Computed values

Formula	Space group	Functional	Calculated band gap [eV]
intermetallic V₃PdAu	Fmm2, orthorhombic	r2SCAN+SOC	0.00